Simulation summary

r2SCAN+rVV10 run on tetragonal (P42/nmc) HfO2 with Al on 9.38% of the cation sites and V on 9.38% of the cation sites, stress-free, one quasi-random Hf26Al3V3O64 cell (remark: the tetragonal cell is distorted, and is tetragonal only on average) finished: average transverse effective charge Z*T of Al = 3.22 e, average transverse effective charge Z*T of Hf = 5.22 e, average transverse effective charge Z*T of V = 5.34 e, average transverse effective charge Z*T of O = -2.52 e